{"compound": "ScPt3 on top of AlGaN2(0001)", "method": "r2SCAN", "interface energy E_int [J/m2]": 0.84}